Simulation summary

formula; symmetry; system; functional; remark; result
NaSrPb3B3N6; R-3m; -; r²SCAN; -; "ρ 6.513 g/cm³; average nearest-neighbor distance ⟨dNN⟩ 1.814 Å; unit-cell edge length a 10.71 Å; c 6.529 Å; average nearest-neighbor distance around Sr (CN = 6) 2.686 Å; average nearest-neighbor distance around Pb (CN = 6) 2.746 Å"
InSnRbCl₆(112̄0) slab; P312; 10.6 Å slab; optB88-vdW; doubtful: it includes the strain energy of another functional's geometry; surface formation energy 0.22 J m⁻²
Cu3PS4; I-42m; Si substituting for P, 1 in 4; HSE06; doubtful: it includes the strain energy of another functional's geometry; energy of substitution -0.72 eV
Ga6P2AsSb3; P3m1; neutral Sb-on-P antisite (site 1 of 2), 36-atom cell, from the pure elements; r²SCAN; -; energy of formation 0.31 eV
K2ScSbTe4; P2/m; neutral Sb-on-Sc antisite, 32-atom cell, from the pure elements; PBEsol; -; energy of formation 2.95 eV
La₅Si₃O; P6₃/mcm; S dopant on an O site, 1 out of 4; r²SCAN+rVV10; -; energy of substitution 1.72 eV
In₂BaTe₄(101) slab; P4/nbm; 13.6 Å slab; LDA; doubtful: it includes the strain energy of another functional's geometry; surface formation energy 0.49 J m⁻²
HfZr3Co4Ni4In4; P-43m; -; PBEsol+DMFT; -; "largest long-lived d-shell local moment in the paramagnetic state 0.732 Bohr magnetons; max. instantaneous d moment 1.526 Bohr magnetons; m*/m_band 2.067"